Calculated properties

Formula, Symmetry, Method, Result
SrTiSiO5, C2/c, DFT-r2SCAN, mean Bader basin volume (Sr) 16.0 Å³; mean Bader basin volume (Ti) 6.9 Å³; mean Bader basin volume (Si) 2.9 Å³; mean Bader basin volume (O) 14.3 Å³
HfVAl2, #123, DFT-r2SCAN, mean Bader basin volume (Hf) 16.8 Å³; mean Bader basin volume (V) 14.8 Å³; mean Bader basin volume (Al) 17.5 Å³
CaLaNi4Si2, #187, DFT-r2SCAN, mean Bader basin volume (Ca) 14.2 Å³; mean Bader basin volume (La) 22.6 Å³; mean Bader basin volume (Ni) 16.0 Å³; mean Bader basin volume (Si) 18.0 Å³
CaPtGa4, #63, DFT-r2SCAN, mean Bader basin volume (Ca) 13.4 Å³; mean Bader basin volume (Pt) 24.0 Å³; mean Bader basin volume (Ga) 18.3 Å³